DFT results

[r2SCAN+rVV10//rev-vdW-DF2] the reaction SiHOC(CH3)(CHC(CH3)(O))* → SiOC(CH3)(CHC(CH3)(O))* + H* on Mo(111) (remark: the same calculation in rev-vdW-DF2 missed its lab check; the barrier may be far too high, as the path may not begin at the reactant's lowest pose): activation barrier from the adsorbed reactant = 0.26 eV
[r2SCAN+rVV10] a free-standing (010) film of 6 cation layers cut from monoclinic (P21/c) HfO2, with 1 × (O replaced by 2 Cl) on each face per 26 Å² cell (remark: the same calculation in HSE06 missed its lab check; the k-mesh can miss a band edge): ionisation energy (from the bulk band edge, mean of both faces) = 8.61 eV